PW91 predicts that ordered GaAs0.25P0.25Sb0.5 [#6] has an enthalpy of mixing ΔH_mix from the Pmc21 end members Ga2AsSb and Ga2PSb of 2.224 meV per atom.